Computed values

Task: estimate the LDA result for a CsC(0 1 0) slab in Pnma, orthorhombic (9.8 Å thick film) (remark: doubtful: the cells may differ in a second way, such as a distortion that only some of them made, so their differences needn't come from the stated change).
Answer: VBM depth below vacuum 2.79 eV

Q: What does EAM (force field) give for the (001) surface of PdAu4Ag4 in I4/mmm (6.0 Å film)?
A: The surface energy γ is 1.07 J m⁻².